DFT results

AuMgF5 (space group P-1, triclinic)
functional: DFT-r2SCAN
wavenumber of the highest-lying longitudinal polar phonon: 673 cm⁻¹

Ba2OTe (space group P4/nmm)
functional: r2SCAN and r2SCAN+rVV10
wavenumber of the highest-lying longitudinal polar phonon: 433 cm⁻¹